Simulation summary

Q: What does LAK on r2SCAN geometries give for a Zn atom (bonded to 5 O; to 4 O without the defect; 3.48 Å from the defect) at an O vacancy (charge +2; the missing O was bonded to 1 Ga and 2 Zn; nearest metals Zn at 2.1 Å, Zn at 3.1 Å, Zn at 3.3 Å, Zn at 3.4 Å and In at 3.4 Å) in low-density a-InGaZnO4 model with ρ = 5.24 g·cm⁻³ (remark: such values missed their lab check; a learned potential made the glass; includes a lasting rearrangement of the glass)?
A: The ⁶⁷Zn C_Q is -13.7 MHz.